Simulation summary

According to DFT-PBE, In substituting for Cd in chalcopyrite CdGeP2 (I-42d) (1 in 8) (remark: doubtful: it includes the strain energy of another functional's geometry) has a substitutional energy of 0.52 eV.

At the DFT-HSE06 level, a sheet of BiSbI6 shows an ionization potential of 6.86 eV.

According to MACE-MPA-0 (machine-learned potential), FeMnNiPdPt$_{4}$ (Amm2) has an enthalpy of formation of -0.26 eV/atom.

According to DFT-PBE, Ru$_{3}$Ta (111) (Pm$\bar{3}$m) (t$_{film}$ = 8.9 Å) has an E$_{vac}$ − E$_{F}$ of 4.72 eV.

According to DFT-PBEsol, Cu$_{3}$Zn$_{2}$ (001) (Immm) (t$_{film}$ = 13.3 Å) (remark: doubtful: it includes the strain energy of another functional's geometry) has a surface energy of 1.77 J/m^2.

According to PW91, the $\mathrm{Sc_{Ti}}$ defect (site 2 of 3) in Ge$_{3}$Pt$_{4}$SiTi$_{4}$ (Amm2) (1 of 8 replaced) (remark: doubtful) has a total magnetization of the cell of 0.276 μ_B and a max. atomic spin moment m$_{s}$ of 0.038 μ_B.

According to DFT (LDA), the $\mathrm{Si_{Ni}}^{0}$ defect in CoNiSi$_{4}$ (Pmmn) (24-atom supercell) has a DOS within ~0.4 eV of E$_{F}$ of 0.286 states/eV per atom.

According to PET-OMat-S (machine-learned potential), orthorhombic GeS (remark: doubtful: it includes the strain energy of another functional's geometry) has an enthalpy of formation of -0.26 eV/atom. Experiment gives GeS (Pnma) a formation enthalpy of -69 kJ/mol (298 K).